Task: estimate the PBEsol+DMFT result for Fe2PdMn6 [C2/m, no. 12] (remark: not the ground state).
Answer: largest lasting moment of a d shell in the paramagnet 1.759 μB, largest instantaneous moment of a d shell 2.631 μB and mass enhancement of the quasiparticles 2.572

Q: What does hybrid DFT (HSE06) give for RbKMoCl4Br2 [C2, no. 5] (under uniaxial strain of +2.4% in the [001] direction, other dimensions fixed)?
A: The calculated band gap is 1.34 eV.

Q: What does PET-OMat-S (machine-learned potential) give for LaInS2 [R-3m, no. 166] (-3% (0001) biaxial strain)?
A: The volume is 28.2 Å³/atom.

Q: What does rVV10 give for ZrTaNbMoS8 [Pmm2, no. 25]?
A: The density of states within about 0.4 eV of the Fermi level is 0.492 states/eV per atom, the spin polarisation near the Fermi level is 12.78 % and the largest spin moment on one atom is 0.410 μB.

Task: estimate the DFT (PBEsol) result for Fe5Co5PtNi [Imm2, no. 44].
Answer: formation energy -0.02 eV/atom

Task: estimate the GFN1-xTB (tight binding) result for Ag2ClI [P3m1, no. 156] (under uniaxial strain of +1% in the [11-20] direction).
Answer: volume 32.0 Å³/atom

Task: estimate the PET-OMat-S (machine-learned potential) result for ZrMoSi [Pnma] (+2% biaxial strain in the (100) plane).
Answer: volume 17.4 Å³/atom

Task: estimate the hybrid DFT (HSE06) result for GePb8C3 [P3m1] (+0.5% biaxial strain in the (0001) plane).
Answer: calculated band gap 0.00 eV